* rock-salt CaO [Fm-3m]: HSE12 calculated bandgap 5.83 eV; vs lab value: band gap 6.9 eV (direct, from optical data)
* delafossite CuInO2 [#166]: DFT (PBEsol) calculated bandgap 0.37 eV
* In4AlP4Sb [#44], ε_biax = -1.5% in the (001) plane: LAK calculated bandgap 0.70 eV
* A15 V3Au, ε_[001] = -0.5%, uniaxial: AM05 calculated bandgap 0.00 eV; vs lab value: unstrained V3Au (A15, Pm-3n): band gap 0 eV (a metal, no gap)
* ZnMoN2 [#194]: HSE06 hybrid DFT calculated bandgap 0.99 eV
* FeSe [P63/mmc]: TM (remark: not the ground state) calculated bandgap 0.00 eV
* Y2OS2 [#14]: DFT (PBEsol) calculated bandgap 2.41 eV
* KHg2F5 [#71]: HSE06 hybrid DFT calculated bandgap 3.17 eV
* HfTiS3Se [#8], shear strain of +5.4% between the [001] and [010] directions: HSE06+D3 calculated bandgap 0.77 eV
* CuAlTe2 [#122], ε_[001] = -0.75%, uniaxial: TASK calculated bandgap 2.33 eV; vs lab value: unstrained CuAlTe2 (I-42d): band gap 2.06 eV
* Li6PSe5Cl [F-43m]: DFT-LDA calculated bandgap 0.96 eV
* Rh2CoPtAl4 [R-3m], -1% biaxial strain in the (0001) plane: HISS calculated bandgap 0.00 eV